Relaxed structures from a DFT study of interstitial O near the interface of amorphous Al2O3 on amorphous In3GaZn2O8

They can include metastable forms and reference structures, such as a clean host or a free molecule. Learned potentials proposed many of the starting structures, and made any amorphous part.

A periodic cell (Al52Ga10In30O159Zn20), relaxed in HSE06:
271
Lattice="11 0 0 0 11 0 0 0 26.1985" pbc="T T T"
O 7.569 9.499 0.246
O 0.381 10.066 0.222
In 8.224 3.553 0.485
In 2.64 3.752 0.675
O 5.558 7.245 0.665
Zn 6.992 0.248 0.836
Zn 3.626 0.327 0.786
O 6.021 3.15 1.126
O 9.307 5.162 1.08
Ga 5.775 5.371 1.075
In 3.478 7.478 1.109
In 9.403 9.095 1.09
O 1.327 7.715 1.153
O 3.914 5.235 1.425
In 0.154 6.001 1.451
Zn 0.086 2.435 1.625
O 9.217 2.26 1.731
O 3.29 9.668 1.76
O 3.325 2.028 1.92
Zn 1.354 9.708 1.972
O 1.096 3.982 2.288
O 5.884 0.122 2.439
O 9.481 7.51 2.422
O 0.887 0.804 2.574
O 8.877 10.513 2.575
In 5.385 2.12 2.779
O 6.573 5.67 2.77
Zn 8.514 5.747 2.761
O 3.925 7.26 3.164
Zn 4.141 5.173 3.437
Ga 10.35 0.096 3.496
Ga 2.37 1.541 3.484
Zn 8.903 2.702 3.569
O 0.587 6.5 3.627
O 0.268 9.448 3.645
In 4.278 9.434 3.597
O 7.186 1.957 3.96
O 9.47 4.484 4.049
Ga 10.22 7.741 4.128
O 4.761 3.504 4.167
O 6.154 8.924 4.205
In 7.271 10.695 4.166
O 3.536 0.339 4.29
In 0.67 4.43 4.329
Zn 2.333 7.096 4.315
O 10.061 1.464 4.631
In 6.452 6.901 4.602
O 2.687 5.261 4.845
O 1.786 2.577 4.89
O 8.56 7.131 5.005
O 2.949 8.699 5.237
Zn 1.195 9.492 5.397
In 6.313 2.886 5.618
O 8.818 10.16 5.605
O 6.872 4.996 5.69
O 10.847 8.101 5.902
Zn 4.328 0.514 6.049
O 6.346 0.492 5.991
In 8.978 4.961 6.077
In 3.104 3.895 6.255
O 0.136 4.853 6.304
O 5.165 6.932 6.266
In 9.158 1.033 6.494
Zn 1.158 1.592 6.522
O 4.514 2.401 6.603
O 8.114 2.936 6.749
In 8.887 8.398 6.848
O 1.157 10.66 6.881
Zn 0.379 6.574 7.075
In 3.894 8.25 7.125
Zn 5.857 5.466 7.314
O 10.592 2.052 7.48
O 9.351 6.402 7.645
O 4.316 10.282 7.596
O 2.122 2.808 7.762
O 1.79 7.759 7.861
O 7.171 8.727 7.967
In 6.442 10.744 7.992
O 4.16 4.71 8.076
Ga 0.927 9.461 8.223
O 8.361 0.541 8.4
In 4 2.514 8.697
In 7.768 2.764 8.845
O 10.178 9.118 8.773
O 5.949 1.701 8.91
O 6.812 4.804 8.914
In 0.353 2.993 9.112
O 4.371 8.02 9.217
Zn 8.621 5.58 9.251
O 9.418 3.825 9.707
Zn 2.249 7.503 9.812
O 1.821 9.627 9.835
In 3.958 10.081 9.848
In 6.543 8.142 9.868
O 3.282 1.035 9.971
In 4.792 5.197 10.041
In 9.25 0.088 10.201
O 6.07 10.172 10.164
O 10.881 1.28 10.314
Ga 10.124 8.05 10.331
O 1.779 3.765 10.384
O 8.477 7.192 10.395
O 0.497 6.909 10.623
Zn 1.532 0.426 10.656
O 4.58 3.25 10.7
Zn 5.932 1.613 10.904
O 7.946 1.672 10.876
O 3.176 6.307 11.036
O 5.974 6.504 11.116
O 9.809 9.509 11.508
Ga 2.949 2.813 11.56
In 1.376 5.329 11.838
In 9.165 2.98 11.874
O 3.695 9.522 12.002
Zn 7.82 6.415 12.138
O 2.076 1.35 12.295
In 4.448 7.47 12.273
O 10.801 4.003 12.408
O 7.894 4.549 12.579
O 5.316 1.211 12.665
O 6.189 8.535 12.696
O 2.862 4.134 12.834
Zn 5.481 10.324 12.801
O 9.984 1.406 13.276
Ga 9.874 8.97 13.295
O 8.648 7.588 13.492
Ga 0.804 1.448 13.577
In 2.416 9.421 13.629
O 0.572 8.373 13.73
O 0.843 5.673 13.992
O 3.373 7.505 13.987
Al 10.903 4.228 14.133
Ga 5.87 2.06 14.164
O 5.641 3.898 14.218
Al 7.485 4.23 14.265
O 7.676 2.427 14.42
Zn 3.81 4.494 14.364
O 1.297 10.94 14.515
In 7.068 8.482 14.583
O 0.87 2.885 14.722
O 6.326 10.434 14.662
O 9.381 9.941 14.81
Al 0.69 7.082 14.944
O 9.379 4.518 14.974
In 9.1 1.092 15.183
O 7.222 5.709 15.34
O 2.999 9.365 15.694
O 10.145 7.246 15.847
Al 3.589 7.62 15.836
O 5.221 1.571 15.866
O 4 5.759 15.908
Al 8.913 5.957 15.937
O 5.566 7.669 15.933
O 1.872 6.871 16.202
Al 1.744 10.505 16.221
Al 6.113 0.066 16.266
O 2.951 3.515 16.265
Al 9.705 8.953 16.279
Al 5.721 5.844 16.393
Al 1.14 2.656 16.483
O 8.021 8.475 16.605
O 10.296 2.105 16.667
Al 2.329 5.185 16.691
O 7.789 0.432 16.765
O 1.892 1.12 16.85
Al 4.49 2.846 16.903
O 0.226 9.696 16.915
O 0.599 4.329 17.039
O 5.683 4.165 17.207
Al 9.704 3.588 17.436
O 5.447 9.847 17.358
O 8.818 5.158 17.51
Al 6.478 8.277 17.476
O 7.982 2.9 17.898
O 3.811 7.763 17.852
O 6.556 6.419 17.965
Al 7.182 4.46 18.158
O 2.526 10.249 18.169
Al 7.881 1.228 18.336
O 4.096 1.859 18.286
Al 4.035 9.423 18.308
O 2.508 5.314 18.442
Al 2.431 1.105 18.65
Al 0.792 9.624 18.647
O 1.38 2.592 18.794
Al 2.68 6.971 18.944
O 6.429 0.572 19.116
Al 1.069 4.39 19.076
O 10.163 3.528 19.21
O 1.305 8.019 19.164
O 6.79 8.576 19.226
O 10.137 9.124 19.291
O 9.302 0.912 19.356
O 0.752 0.225 19.539
O 0.018 5.781 19.462
Al 10.853 1.886 19.552
Al 7.211 6.854 19.677
Al 4.956 1.47 19.803
O 7.508 4.886 19.872
Al 10.656 7.475 19.924
Al 9.409 5.099 19.979
O 8.922 6.885 20.046
O 4.492 9.428 20.111
O 5.488 3.139 20.179
O 3.263 0.885 20.346
Al 6.354 10.036 20.267
Al 9.468 10.395 20.265
O 3.435 6.801 20.53
O 1.841 4.336 20.907
O 5.949 6.505 20.915
O 7.945 10.278 21.058
O 6.477 2.999 21.234
O 5.518 0.536 21.333
O 0.448 1.928 21.274
Al 4.792 7.841 21.268
Al 0.957 0.212 21.439
Al 6.184 4.794 21.392
Al 3.77 10.55 21.454
Al 2.966 5.511 21.635
O 0.152 7.458 21.636
O 2.072 9.841 21.554
O 9.825 4.684 21.653
O 10.401 10.455 21.739
O 6.107 8.906 21.922
Al 1.373 3.125 22.094
O 4.407 4.603 22.228
Al 6.593 1.597 22.431
Al 1.693 8.174 22.399
Al 0.112 5.785 22.524
O 3.608 8.252 22.594
Al 7.53 9.605 22.633
O 8.232 2.318 22.825
O 1.889 6.308 22.795
O 7.222 4.969 22.915
O 2.774 2.459 23.018
Al 8.846 4.182 23.045
O 0.616 4.056 23.345
O 3.962 10.933 23.263
O 1.018 0.447 23.428
O 8.961 8.95 23.449
Al 10.445 10.045 23.433
O 6.933 0.061 23.519
Al 4.175 3.423 23.536
O 5.595 2.381 23.724
O 9.815 5.931 23.774
Al 2.648 0.89 23.864
O 0.725 8.832 23.865
O 4.974 6.415 24.173
Al 4.104 7.88 24.225
Al 6.553 5.82 24.313
Al 5.364 10.775 24.337
Al 8.711 1.667 24.388
Al 9.23 7.434 24.403
O 9.865 0.349 24.609
O 9.381 3.431 24.695
O 7.534 7.202 24.845
O 5.334 9.087 24.814
Al 0.128 3.85 25.003
O 4.038 3.38 25.32
Al 0.572 0.591 25.38
O 2.782 8.041 25.357
O 2.382 0.607 25.54
Al 5.679 2.504 25.611
Al 0.992 8.418 25.631
O 7.491 1.794 25.671
O 6.666 4.74 25.696
O 5.197 0.72 25.834
O 10.233 7.812 25.791
Al 6.517 8.264 25.84
O 0.488 2.315 25.869
O 1.08 4.937 25.998

A periodic cell (Al52Ga10In30O159Zn20, charge -1, net moment 1 μB), relaxed in HSE06:
271
Lattice="11 0 0 0 11 0 0 0 26.1985" pbc="T T T"
O 7.567 9.496 0.214
O 0.367 10.064 0.206
In 8.218 3.527 0.449
In 2.64 3.754 0.654
O 5.573 7.294 0.685
Zn 6.958 0.232 0.79
Zn 3.607 0.319 0.761
O 6.024 3.107 1.082
O 9.318 5.116 1.099
Ga 5.787 5.427 1.053
In 3.473 7.486 1.094
O 1.312 7.715 1.136
In 9.397 9.091 1.06
O 3.928 5.241 1.408
In 0.143 6.001 1.41
Zn 0.079 2.433 1.595
O 9.209 2.24 1.715
O 3.279 9.667 1.755
O 3.329 2.018 1.916
Zn 1.341 9.704 1.947
O 1.106 3.968 2.271
O 5.887 0.107 2.43
O 9.474 7.503 2.406
O 0.884 0.802 2.567
O 8.881 10.485 2.58
In 5.395 2.113 2.751
O 6.567 5.668 2.769
Zn 8.514 5.731 2.752
O 3.918 7.259 3.15
Zn 4.152 5.159 3.415
Ga 10.354 0.088 3.482
Ga 2.372 1.533 3.473
Zn 8.905 2.686 3.549
O 0.585 6.491 3.612
O 0.275 9.441 3.64
In 4.276 9.427 3.585
O 7.187 1.944 3.953
O 9.468 4.466 4.048
Ga 10.22 7.735 4.109
O 4.768 3.488 4.152
O 6.145 8.92 4.219
In 7.275 10.685 4.154
O 3.523 0.321 4.294
In 0.672 4.423 4.305
Zn 2.33 7.083 4.298
O 10.053 1.447 4.629
In 6.454 6.894 4.598
O 2.696 5.248 4.83
O 1.786 2.566 4.887
O 8.56 7.122 4.996
O 2.947 8.68 5.237
Zn 1.197 9.483 5.392
In 6.311 2.871 5.608
O 8.807 10.149 5.615
O 6.875 4.982 5.686
O 10.846 8.089 5.891
Zn 4.332 0.498 6.044
O 6.35 0.488 5.995
In 8.982 4.939 6.071
In 3.095 3.883 6.25
O 0.147 4.843 6.287
O 5.168 6.915 6.265
In 9.152 1.023 6.495
Zn 1.153 1.583 6.52
O 4.509 2.39 6.6
O 8.106 2.924 6.756
In 8.888 8.381 6.843
O 1.152 10.648 6.881
Zn 0.38 6.564 7.06
In 3.893 8.231 7.12
Zn 5.859 5.448 7.311
O 10.587 2.054 7.474
O 9.352 6.379 7.637
O 4.322 10.262 7.589
O 2.118 2.801 7.767
O 1.786 7.741 7.864
O 7.174 8.71 7.966
In 6.445 10.729 7.995
O 4.157 4.697 8.072
Ga 0.924 9.447 8.223
O 8.362 0.536 8.412
In 3.999 2.495 8.697
O 10.177 9.09 8.763
O 5.947 1.69 8.93
In 7.764 2.755 8.855
O 6.81 4.791 8.915
In 0.349 2.982 9.117
Zn 8.621 5.566 9.248
O 4.372 7.993 9.211
O 9.419 3.815 9.723
Zn 2.225 7.487 9.821
O 1.816 9.606 9.837
In 3.959 10.053 9.848
O 3.282 1.001 9.947
In 6.539 8.12 9.869
In 4.766 5.196 10.037
In 9.24 0.091 10.222
O 6.073 10.149 10.154
O 10.889 1.26 10.302
Ga 10.111 8.043 10.333
O 1.749 3.779 10.407
O 8.469 7.175 10.392
O 0.477 6.897 10.643
Zn 1.544 0.417 10.661
O 4.554 3.244 10.7
Zn 5.919 1.616 10.929
O 7.943 1.676 10.892
O 3.157 6.298 11.043
O 5.964 6.481 11.117
O 9.799 9.504 11.504
Ga 2.93 2.844 11.58
In 9.169 2.974 11.905
In 1.346 5.331 11.886
O 3.688 9.51 11.999
Zn 7.814 6.402 12.146
O 2.079 1.365 12.29
In 4.439 7.451 12.281
O 10.801 3.976 12.482
O 7.929 4.55 12.619
O 5.322 1.193 12.689
O 6.179 8.515 12.694
Zn 5.468 10.305 12.822
O 2.853 4.147 12.866
O 10.002 1.385 13.273
Ga 9.866 8.966 13.298
O 8.64 7.589 13.472
Ga 0.824 1.462 13.595
In 2.41 9.41 13.634
O 0.562 8.366 13.728
O 0.812 5.673 14.019
O 3.359 7.505 13.987
O 5.64 3.874 14.149
Ga 5.86 2.038 14.206
Al 10.899 4.215 14.218
Al 7.469 4.214 14.291
O 7.673 2.408 14.433
Zn 3.816 4.438 14.413
O 1.309 10.941 14.511
In 7.058 8.45 14.588
O 6.305 10.402 14.67
O 0.881 2.867 14.771
O 9.356 9.924 14.807
Al 0.665 7.088 14.964
O 9.374 4.478 15.094
In 9.13 1.089 15.178
O 7.214 5.729 15.312
O 3.013 9.371 15.691
Al 3.576 7.617 15.844
O 5.2 1.526 15.914
O 3.974 5.757 15.897
O 10.119 7.244 15.851
O 5.549 7.654 15.934
Al 8.871 5.97 16.008
O 1.86 6.885 16.204
Al 1.764 10.514 16.223
Al 6.128 0.036 16.278
O 2.956 3.494 16.331
Al 9.678 8.949 16.289
Al 5.707 5.819 16.375
Al 1.15 2.645 16.565
O 7.997 8.422 16.613
O 7.827 0.385 16.721
O 10.294 2.096 16.694
Al 2.311 5.184 16.688
O 1.955 1.116 16.856
O 0.225 9.691 16.863
Al 4.448 2.762 17.003
O 5.692 4.092 16.98
O 0.585 4.361 16.985
Al 9.665 3.639 17.37
O 5.462 9.842 17.382
Al 6.442 8.234 17.492
O 8.77 5.199 17.579
O 7.987 2.913 17.812
O 3.796 7.772 17.833
O 6.468 6.361 17.991
Al 7.97 1.245 18.247
O 2.513 10.237 18.183
Al 7.025 4.356 18.261
Al 4.026 9.431 18.302
O 2.482 5.324 18.432
O 4.101 1.757 18.47
Al 0.757 9.615 18.595
Al 2.402 1.083 18.729
O 1.36 2.612 18.712
Al 2.651 6.984 18.922
O 6.543 0.677 19.082
Al 1.039 4.406 19.068
O 1.266 8.019 19.122
O 5.573 3.635 19.196
O 10.159 3.557 19.152
O 6.743 8.555 19.231
O 10.095 9.133 19.232
O 9.302 0.94 19.333
O 0.681 0.24 19.392
O 0.003 5.803 19.44
Al 10.819 1.916 19.503
Al 7.181 6.828 19.697
Al 5.373 1.868 19.802
O 7.55 4.865 19.943
Al 9.391 5.116 19.925
Al 10.624 7.491 19.903
O 8.898 6.907 20.023
O 4.452 9.45 20.082
Al 6.314 10.085 20.225
Al 9.476 10.423 20.235
O 3.405 6.809 20.501
O 2.779 0.894 20.598
O 1.817 4.317 20.87
O 5.923 6.468 20.93
O 7.933 10.311 21.006
Al 1.099 0.233 21.235
O 5.395 0.543 21.191
O 0.371 1.932 21.221
O 6.118 2.889 21.168
Al 4.779 7.838 21.247
Al 6.161 4.704 21.343
Al 3.72 10.605 21.391
O 2.056 9.732 21.532
O 9.808 4.69 21.611
Al 2.932 5.508 21.598
O 0.123 7.447 21.61
O 10.49 10.482 21.642
O 6.096 8.923 21.881
Al 1.343 3.088 22.05
O 4.353 4.605 22.206
Al 6.534 1.653 22.387
Al 1.679 8.142 22.371
Al 0.078 5.773 22.483
O 3.615 8.162 22.599
Al 7.531 9.624 22.574
O 8.204 2.315 22.773
O 1.849 6.28 22.766
O 7.182 4.902 22.896
O 2.731 2.474 23.045
Al 8.826 4.154 22.988
O 3.938 10.925 23.223
O 0.575 4.031 23.302
Al 10.514 10.102 23.34
O 6.88 0.078 23.438
O 8.984 8.997 23.38
O 0.997 0.423 23.455
Al 4.143 3.433 23.523
O 5.564 2.386 23.728
O 9.794 5.943 23.741
Al 2.627 0.88 23.837
O 0.71 8.809 23.843
Al 4.097 7.83 24.222
Al 8.688 1.654 24.333
Al 6.57 5.805 24.289
O 4.968 6.361 24.261
Al 9.242 7.476 24.331
Al 5.336 10.748 24.281
O 9.843 0.349 24.569
O 9.357 3.421 24.66
O 7.533 7.231 24.763
O 5.319 9.068 24.78
Al 0.112 3.835 24.962
Al 0.555 0.589 25.341
O 4.033 3.377 25.32
O 2.773 8.027 25.352
O 2.377 0.615 25.529
O 7.477 1.772 25.629
Al 5.651 2.454 25.589
Al 0.975 8.414 25.599
O 6.725 4.804 25.733
O 5.185 0.675 25.803
O 10.215 7.801 25.769
Al 6.519 8.262 25.793
O 0.466 2.31 25.85
O 1.066 4.921 25.971

A periodic cell (Al52Ga10In30O159Zn20, charge -2), relaxed in HSE06:
271
Lattice="11 0 0 0 11 0 0 0 26.1985" pbc="T T T"
O 7.539 9.478 0.215
O 0.324 10.057 0.187
In 8.219 3.508 0.4
In 2.598 3.754 0.645
O 5.555 7.249 0.669
Zn 6.912 0.222 0.767
Zn 3.576 0.327 0.75
Ga 5.761 5.365 1.033
O 5.994 3.136 1.087
O 9.274 5.111 1.074
In 3.458 7.473 1.088
O 1.291 7.71 1.124
In 9.375 9.079 1.053
O 3.894 5.228 1.408
In 0.103 6.001 1.383
Zn 0.054 2.408 1.58
O 9.181 2.232 1.701
O 3.261 9.669 1.745
O 3.307 2.016 1.917
Zn 1.321 9.703 1.931
O 1.072 3.953 2.251
O 5.873 0.108 2.419
O 9.474 7.479 2.382
O 0.871 0.793 2.568
O 8.871 10.463 2.589
In 5.378 2.11 2.748
Zn 8.492 5.706 2.748
O 6.544 5.655 2.754
O 3.903 7.261 3.14
Zn 4.155 5.157 3.417
Ga 10.341 0.074 3.493
Ga 2.362 1.523 3.48
Zn 8.885 2.677 3.538
O 0.581 6.476 3.589
O 0.27 9.431 3.633
In 4.261 9.423 3.577
O 7.166 1.935 3.952
O 9.458 4.455 4.043
Ga 10.217 7.719 4.093
O 4.762 3.482 4.155
O 6.137 8.927 4.207
In 7.271 10.689 4.165
O 3.527 0.319 4.298
In 0.667 4.413 4.292
Zn 2.32 7.073 4.296
O 10.022 1.442 4.62
In 6.464 6.896 4.585
O 2.692 5.235 4.822
O 1.777 2.556 4.895
O 8.558 7.143 4.968
O 2.94 8.672 5.231
Zn 1.191 9.477 5.396
In 6.297 2.867 5.615
O 8.813 10.163 5.632
O 6.885 4.98 5.669
O 10.856 8.077 5.868
O 6.364 0.492 6.02
Zn 4.344 0.477 6.057
In 8.989 4.901 6.085
O 5.158 6.9 6.229
In 3.074 3.883 6.268
O 0.16 4.849 6.271
In 9.151 1.034 6.521
Zn 1.166 1.577 6.555
O 4.491 2.375 6.606
O 8.084 2.922 6.763
In 8.906 8.383 6.843
O 1.168 10.642 6.89
Zn 0.378 6.568 7.06
In 3.897 8.211 7.114
Zn 5.866 5.455 7.293
O 10.585 2.116 7.427
O 9.347 6.38 7.602
O 4.356 10.23 7.586
O 2.114 2.804 7.809
O 1.8 7.727 7.869
O 4.152 4.696 8.046
O 7.189 8.709 7.961
In 6.476 10.731 8.027
Ga 0.941 9.444 8.241
O 8.382 0.569 8.47
In 4.004 2.482 8.707
O 10.201 9.031 8.721
In 7.777 2.807 8.891
O 6.796 4.835 8.906
O 5.974 1.719 8.96
In 0.31 3.013 9.133
Zn 8.63 5.606 9.241
O 4.419 7.935 9.187
O 9.426 3.877 9.629
Zn 2.188 7.476 9.847
O 1.851 9.577 9.846
O 3.376 0.935 9.928
In 6.563 8.086 9.867
In 3.998 9.983 9.851
In 4.73 5.239 10.005
O -0.001 1.205 10.178
O 6.106 10.12 10.166
In 9.261 0.217 10.308
Ga 10.095 8.091 10.348
O 8.473 7.19 10.41
O 1.681 3.845 10.452
Zn 1.64 0.435 10.655
O 4.496 3.28 10.7
O 0.441 6.921 10.678
Zn 5.87 1.628 10.934
O 7.949 1.769 10.974
O 3.132 6.308 11.057
O 5.967 6.451 11.117
O 9.89 9.595 11.485
Ga 2.891 2.975 11.63
In 1.237 5.359 11.926
O 3.749 9.472 12.008
Zn 7.847 6.438 12.223
O 2.103 1.438 12.279
In 8.938 2.953 12.341
In 4.465 7.391 12.317
O 10.708 3.918 12.589
O 5.373 1.128 12.69
O 6.226 8.438 12.714
Zn 5.56 10.242 12.804
O 2.793 4.24 12.939
O 7.895 4.662 12.905
O 10.052 1.328 13.336
Ga 9.991 9.072 13.292
O 8.783 7.722 13.359
Ga 0.882 1.498 13.623
In 2.507 9.42 13.664
O 0.655 8.42 13.774
O 5.559 3.815 13.985
O 0.707 5.735 14.006
O 3.404 7.483 14.029
Ga 5.877 2.014 14.193
Al 10.929 4.223 14.31
O 7.719 2.433 14.362
Zn 3.82 4.389 14.498
O 1.403 10.973 14.515
Al 7.258 4.287 14.57
In 7.189 8.415 14.576
O 6.381 10.387 14.654
O 0.99 2.901 14.807
O 9.425 9.96 14.825
Al 0.72 7.123 14.997
O 7.417 6.165 15.144
In 9.173 1.091 15.236
O 9.492 4.43 15.372
O 3.028 9.356 15.729
O 5.277 1.533 15.945
O 10.182 7.3 15.902
Al 3.634 7.611 15.883
O 5.556 7.768 15.918
O 4.119 5.733 15.984
Al 8.952 6.028 16.086
O 1.941 6.814 16.198
Al 1.786 10.509 16.242
Al 6.178 0.016 16.256
O 6.5 4.317 16.311
Al 5.89 5.993 16.275
Al 9.702 8.996 16.314
O 3.106 3.46 16.442
Al 1.233 2.621 16.612
O 7.865 0.369 16.724
O 10.406 2.065 16.689
O 8.029 8.52 16.657
Al 2.449 5.155 16.763
O 2.026 1.093 16.882
O 0.24 9.725 16.881
O 0.71 4.345 17.016
Al 4.475 2.572 17.206
Al 9.745 3.666 17.256
O 5.464 9.89 17.394
Al 6.457 8.315 17.496
O 8.145 2.865 17.737
O 8.845 5.24 17.666
O 6.462 6.46 17.929
O 3.799 7.8 17.86
Al 7.067 4.238 18.042
Al 8.012 1.234 18.243
O 2.47 10.184 18.22
Al 4.028 9.47 18.314
O 5.561 3.291 18.442
O 2.52 5.33 18.5
O 4.058 1.44 18.555
Al 0.74 9.597 18.616
O 1.395 2.582 18.739
Al 2.349 1.002 18.806
Al 2.645 7.01 18.933
O 6.61 0.655 19.096
O 10.2 3.549 19.095
Al 1.032 4.4 19.058
O 1.223 7.99 19.114
O 6.724 8.58 19.248
O 10.066 9.123 19.228
O 0.668 0.222 19.419
O 9.313 0.925 19.35
O 10.986 5.794 19.43
Al 10.816 1.915 19.497
Al 7.128 6.805 19.625
Al 5.422 1.89 19.677
O 7.41 4.812 19.798
Al 9.327 5.095 19.78
Al 10.573 7.465 19.884
O 8.84 6.872 19.974
O 4.439 9.468 20.101
Al 6.308 10.102 20.232
Al 9.455 10.406 20.242
O 3.369 6.838 20.524
O 2.702 0.903 20.707
O 1.788 4.31 20.868
O 5.888 6.473 20.889
O 5.994 2.931 21.048
O 7.921 10.293 21.028
O 5.396 0.552 21.182
O 0.311 1.925 21.231
Al 1.059 0.222 21.291
Al 6.14 4.718 21.294
Al 4.757 7.85 21.255
Al 3.698 10.613 21.402
O 9.718 4.694 21.524
O 2.024 9.706 21.529
Al 2.887 5.517 21.591
O 0.058 7.45 21.596
O 10.457 10.454 21.655
O 6.065 8.923 21.923
Al 1.311 3.074 22.032
O 4.308 4.629 22.203
Al 6.44 1.703 22.302
Al 0.008 5.757 22.412
Al 1.639 8.126 22.355
O 3.584 8.161 22.609
Al 7.503 9.629 22.591
O 8.123 2.324 22.701
O 1.784 6.274 22.743
O 7.141 4.901 22.845
Al 8.787 4.141 22.925
O 2.68 2.495 23.074
O 3.925 10.935 23.231
O 0.497 4.023 23.253
Al 10.467 10.067 23.343
O 0.978 0.408 23.44
O 8.944 8.975 23.399
O 6.884 0.108 23.454
Al 4.098 3.458 23.515
O 5.523 2.414 23.694
O 9.743 5.916 23.699
Al 2.603 0.886 23.835
O 0.676 8.793 23.84
Al 4.081 7.846 24.222
Al 8.581 1.605 24.253
Al 6.539 5.788 24.256
O 4.949 6.377 24.252
Al 9.215 7.443 24.324
Al 5.33 10.763 24.28
O 9.795 0.347 24.528
O 9.3 3.391 24.603
O 7.511 7.194 24.773
O 5.305 9.08 24.794
Al 0.054 3.821 24.919
Al 0.508 0.588 25.314
O 4.003 3.397 25.315
O 2.755 8.028 25.352
O 2.332 0.62 25.526
O 7.433 1.773 25.61
Al 5.631 2.498 25.569
Al 0.951 8.402 25.59
O 6.67 4.738 25.67
O 5.152 0.705 25.792
O 0.409 2.303 25.825
O 10.194 7.77 25.761
Al 6.496 8.235 25.791
O 1.012 4.903 25.942
